Simulation summary

We ran rev-vdW-DF2 on VHf₂SSe₅ in P3m1, trigonal and found that its N(E) within ~0.2 eV of EF is 0.344 states/eV per atom, its spin polarization ratio near the Fermi energy is 72.52 % and its largest single-site spin moment (m_max) is 1.259 Bohr magnetons.